First-principles data

We ran r2SCAN on K substituting for Ba (next to 1 Cu and 3 Ga) in Ba8CuGa2 [C2/m] (12.5% K) and found that its unit cell dimension a is 21.15 Å, its b lattice parameter is 5.655 Å, its cell length c is 8.161 Å and its doped-site bond distance d_avg, averaged over the 4 nearest neighbours is 3.687 Å.

When a neutral vacant Mn site (VMn) (8-fold site) in trigonal Mn4FeGe3 [P-31m, No. 162] (32-site supercell) is calculated with r2SCAN, the average outward displacement of the defect's nearest neighbors is -0.070 Å and the displacement d_max of the most displaced host atom is 0.085 Å.